Calculated properties

| Formula | System | Theory | Remark | O 1s BE (vs. E_vac of the adsorbate-free surface, one-point calibration to experiment) [eV] | EB(O 1s) − EB(substrate O 1s) [eV] | Initial-state term of ΔEB(O 1s) relative to the substrate line [eV] | Final-state contribution to the O 1s core-level shift relative to the substrate peak [eV] |
|---|---|---|---|---|---|---|---|
| amorphous SiO2 with 4.1 F atoms/nm² | O atom (in Cl3MoO; bonded to Mo) of reacted MoOCl4 (split into Cl3MoO (on O) and Cl (on Si)), adsorbate coverage of 0.69 per nm² | r2SCAN ΔSCF on r2SCAN+rVV10 geometries | its lab check passed, but had no case like this; one small patch, and a learned potential made the glass; the surface is metastable, as it has a lower form; other products may be lower | 538.42 | -0.38 | 1.38 | -1.76 |